DFT results

We ran HSE06 on r²SCAN geometries on 4H-SiC (space group P6₃mc) in which Ga replaces 6.25% of the C atoms (3.0×10²¹ cm⁻³) (periodic supercell, dopant charge state q = 0, h site next to 4 Si, undoped r2SCAN cell parameters, site point group 3m, SOC not included) (remark: not checked against measurements; another form is close in energy, and other methods may prefer it; the valence band edge is ill-defined) and found that its calculated mean energy of the third-lowest minority-spin impurity band in the gap (above the valence band edge) is 2.30 eV, its calculated bottom of the third-lowest minority-spin impurity band in the gap (above the valence band edge) is 1.09 eV, its calculated top of the third-lowest minority-spin impurity band in the gap (above the valence band edge) is 3.13 eV, its filling of the third-lowest minority-spin impurity band in the gap is 22 %, its share on Ga of the third-lowest minority-spin impurity band in the gap is 37 % and its share on Ga's neighbors of the third-lowest minority-spin impurity band in the gap is 32 %. We ran DFT-r2SCAN on 4H-SiC (space group P6₃mc) in which Bi replaces 6.25% of the C atoms (3.0×10²¹ cm⁻³) (periodic supercell, dopant charge state q = 0, h site next to 4 Si, undoped r2SCAN cell parameters, site point group 3m, SOC not included) (remark: not checked against measurements; another form is close in energy, and other methods may prefer it; the valence band edge is ill-defined) and found that its calculated mean energy of the third-lowest minority-spin impurity band in the gap (above the valence band edge) is 1.89 eV, its calculated bottom of the third-lowest minority-spin impurity band in the gap (above the valence band edge) is 1.66 eV, its calculated top of the third-lowest minority-spin impurity band in the gap (above the valence band edge) is 2.39 eV, its filling of the third-lowest minority-spin impurity band in the gap is 29 %, its share on Bi of the third-lowest minority-spin impurity band in the gap is 33 % and its share on Bi's neighbors of the third-lowest minority-spin impurity band in the gap is 23 %.